Calculated properties

Zr3Nb2MoN6 (P-6m2) by GGA-PBEsol → density of states within about 0.4 eV of the Fermi level 0.435 states/eV per atom
rhombohedral CuRh4Sc3 (R-3m) by GGA-PBEsol → density of states within about 0.4 eV of the Fermi level 0.425 states/eV per atom
monoclinic Co3IrRhRu2 (Pm) by r²SCAN → density of states within about 0.4 eV of the Fermi level 1.018 states/eV per atom, spin polarisation near the Fermi level -31.52 %, largest spin moment on one atom 2.034 μB
delta1-MoN by N12 → density of states within about 0.4 eV of the Fermi level 0.598 states/eV per atom
MgHf3N4 (Pm-3m), neutral N vacancy (next to 4 Hf and 2 Mg), 32-atom cell by OFR2 → density of states within about 0.4 eV of the Fermi level 0.188 states/eV per atom
cubic CdO4Pd3 (Pm-3n) by r²SCAN → density of states within about 0.4 eV of the Fermi level 0.177 states/eV per atom
Ti2CrRh (P4/mmm), neutral Ti-on-Rh antisite, 32-atom cell by HSE06 → density of states within about 0.4 eV of the Fermi level 0.624 states/eV per atom
tetragonal FePd3 (I4/mmm), neutral antisite Fe on the Pd sublattice (FePd) (site 3 of 3), 32 atoms per supercell by r²SCAN → density of states within about 0.4 eV of the Fermi level 0.622 states/eV per atom, spin polarisation near the Fermi level -50.79 %, net spin moment of the cell 37.9 μB, largest spin moment on one atom 3.590 μB
tetragonal MnPt3Si4Sr2 (P-4m2) by HSE06 → density of states within about 0.4 eV of the Fermi level 0.349 states/eV per atom, spin polarisation near the Fermi level 3.04 %, largest spin moment on one atom 4.127 μB
triclinic AgF12Sb2 (P-1) by HSE06+D3(BJ) → density of states within about 0.4 eV of the Fermi level 0.170 states/eV per atom
tetragonal NbSi2Zr2 (P4/mbm), neutral interstitial H atom (H_i), 30 atoms per supercell by GGA-PBEsol → density of states within about 0.4 eV of the Fermi level 0.426 states/eV per atom
Ba2InGa3Ge4 (P-4m2), neutral In-on-Ge antisite (site 3 of 3), 30-atom cell by r²SCAN → density of states within about 0.4 eV of the Fermi level 0.277 states/eV per atom
BiAs3 (R-3m), neutral As vacancy, 32-atom cell by HLE17 → density of states within about 0.4 eV of the Fermi level 0.217 states/eV per atom
cubic GaMo6Si (Pm-3), Nb on the Mo site (NbMo), 1/24 substitution by r2SCAN+SOC → density of states within about 0.4 eV of the Fermi level 0.440 states/eV per atom
cubic CoGeMn2 (F-43m), Bi on the Co site (BiCo), 1/8 substitution by LDA (remark: doubtful) → density of states within about 0.4 eV of the Fermi level 1.253 states/eV per atom, spin polarisation near the Fermi level -8.16 %, net spin moment of the cell 41.52 μB, largest spin moment on one atom 2.808 μB
tetragonal Si3SrZn4 (P4/mmm), neutral Zn monovacancy (VZn), 32 atoms per supercell by GGA-PBEsol → density of states within about 0.4 eV of the Fermi level 0.247 states/eV per atom